First-principles data

Cd2SnPbPAs3 (space group P1, no. 1)
functional: BEEF-vdW
enthalpy of formation: 0.0 eV/atom

Ba2SrO3 (space group Immm, no. 71)
functional: r2SCAN+D3(BJ)
enthalpy of formation: -2.9 eV/atom

Mo2WPt6CuNi2 (space group Cmmm, no. 65)
functional: DFT-HSE06
enthalpy of formation: -0.2 eV/atom

KInI3 (space group R3, no. 146)
functional: DFT-PBEsol
enthalpy of formation: -1.0 eV/atom

Ag2CdGeSTe3 (space group Ama2, no. 40)
functional: PET-OMat-S (machine-learned potential)
enthalpy of formation: -0.2 eV/atom

Mg3Rh2Zn4 (space group C2/m, no. 12)
functional: DFT-HSE06
remark: doubtful: it includes the strain energy of another functional's geometry
enthalpy of formation: -0.4 eV/atom

Hf3Cu4Si4 (space group Immm, no. 71)
functional: SOGGA11
remark: doubtful: it includes the strain energy of another functional's geometry
enthalpy of formation: -0.4 eV/atom

SnGe2Si2C (space group Cm, no. 8)
functional: DFT (LDA)
remark: doubtful: it includes the strain energy of another functional's geometry
enthalpy of formation: 0.3 eV/atom

Hf4Zr8Ag3Au (space group I4/mmm)
functional: DFT-PBEsol
enthalpy of formation: -0.2 eV/atom

Bi2Sb6Te9S3 (space group Pm)
functional: MACE-MPA-0 (machine-learned potential)
enthalpy of formation: -0.2 eV/atom

Pd8Cu2In (space group C2/m, no. 12)
functional: PET-OMat-S (machine-learned potential)
enthalpy of formation: -0.2 eV/atom

Zr4Ag3 (space group I4/mmm, no. 139)
functional: PET-MAD-S 1.6 (machine-learned potential)
enthalpy of formation: -0.1 eV/atom

Ga2BN3 (space group Amm2)
functional: PET-MAD-S 1.6 (machine-learned potential)
remark: doubtful: it includes the strain energy of another functional's geometry
enthalpy of formation: -0.6 eV/atom

ThCuAsO (space group P4/nmm, no. 129)
functional: DFT-PBEsol
enthalpy of formation: -2.0 eV/atom

CaMg2Rh (space group Pnma)
functional: PET-MAD-S 1.6 (machine-learned potential)
enthalpy of formation: -0.4 eV/atom

LiSrP (space group Pnma, no. 62)
functional: WC
enthalpy of formation: -1.0 eV/atom